Simulation summary

compound, symmetry, system, functional, remark, minimum nearest-neighbour distance [Å]
HfWO₄, "P4/nmm, #129", "(100) face, d_slab = 7.1 Å", r2SCAN meta-GGA, "doubtful: the cells may differ in a second way, such as a distortion that only some of them made, so their differences needn't come from the stated change", 1.960